Simulation summary

When the H adatom defect in free-standing monolayer GaS is calculated with HSE06 hybrid DFT (remark: the same atoms are lower as another defect; not checked against measurements), the binding energy of the free neutral atom to the sheet (positive if bound) is 0.35 eV. We ran rev-vdW-DF2 on an adatom of Cl on free-standing monolayer 1T-HfS2 (remark: not checked against measurements) and found that its binding energy of the free neutral atom to the sheet (positive if bound) is 0.93 eV. When Li adatom on free-standing monolayer 2H-MoTe2 is calculated with HSE06 hybrid DFT (remark: not checked against measurements), the binding energy of the free neutral atom to the sheet (positive if bound) is 1.51 eV. When interstitial Co inside the layer in free-standing monolayer 2H-WSe2 is calculated with rev-vdW-DF2 (remark: the same atoms are lower as another defect; not checked against measurements), the binding energy of the free neutral atom to the sheet (positive if bound) is 2.00 eV. When an adatom of K on free-standing monolayer InSe is calculated with HSE06 hybrid DFT (remark: depends on the cell's size; not checked against measurements), the binding energy of the free neutral atom to the sheet (positive if bound) is 1.69 eV. We ran HSE06 hybrid DFT on Pt adatom defect on a suspended 1T-PtSe2 monolayer (remark: not checked against measurements) and found that its binding energy of the free neutral atom to the sheet (positive if bound) is 2.67 eV. We ran r2SCAN+rVV10 on an adatom of W on free-standing monolayer 2H-WTe2 (remark: the same atoms are lower as another defect; not checked against measurements) and found that its binding energy of the free neutral atom to the sheet (positive if bound) is 1.38 eV. When an adatom of Na on free-standing monolayer phosphorene is calculated with HSE06 hybrid DFT (remark: depends on the cell's size; not checked against measurements), the binding energy of the free neutral atom to the sheet (positive if bound) is 1.19 eV. When interstitial S inside the layer in free-standing monolayer MoSSe (Janus 2H) is calculated with HSE06 hybrid DFT (remark: the same atoms are lower as another defect; not checked against measurements), the binding energy of the free neutral atom to the sheet (positive if bound) is -2.35 eV. We ran rev-vdW-DF2 on the Au adatom defect in free-standing monolayer SnO (remark: not checked against measurements) and found that its binding energy of the free neutral atom to the sheet (positive if bound) is 1.79 eV. When Sn adatom defect on a suspended 1T-SnSe2 monolayer is calculated with HSE06 hybrid DFT (remark: depends on the cell's size; not checked against measurements), the binding energy of the free neutral atom to the sheet (positive if bound) is 2.71 eV. When an adatom of Au on free-standing monolayer MoS2 (2H) under 2% biaxial compression is calculated with HSE06 hybrid DFT (remark: not checked against measurements), the binding energy of the free neutral atom to the sheet (positive if bound) is 0.43 eV. When P adatom on free-standing monolayer 2H-MoSe2 is calculated with rev-vdW-DF2 (remark: the same atoms are lower as another defect; not checked against measurements), the binding energy of the free neutral atom to the sheet (positive if bound) is 0.68 eV. We ran r2SCAN+rVV10 on an adatom of Ag on free-standing monolayer h-BN (remark: not checked against measurements) and found that its binding energy of the free neutral atom to the sheet (positive if bound) is 0.30 eV. When K adatom defect on a suspended 1T-SnS2 monolayer is calculated with r2SCAN+rVV10 (remark: depends on the cell's size; not checked against measurements), the binding energy of the free neutral atom to the sheet (positive if bound) is 2.90 eV. We ran rev-vdW-DF2 on S_ad on free-standing ML 2H-WS2 at 2% tensile biaxial strain (remark: not checked against measurements) and found that its binding energy of the free neutral atom to the sheet (positive if bound) is 1.99 eV. We ran r2SCAN+rVV10 on an adatom of Se on the Se face on free-standing monolayer WSSe (Janus 2H) (remark: not checked against measurements) and found that its binding energy of the free neutral atom to the sheet (positive if bound) is 1.24 eV. When O adatom defect on a suspended 1T-ZrSe2 monolayer is calculated with r2SCAN+rVV10 (remark: the same atoms are lower as another defect; a lower state was found; not checked against measurements), the binding energy of the free neutral atom to the sheet (positive if bound) is 1.78 eV. We ran r2SCAN+rVV10 on H adatom defect on a suspended 1T-PtS2 monolayer (remark: not checked against measurements) and found that its binding energy of the free neutral atom to the sheet (positive if bound) is 1.55 eV.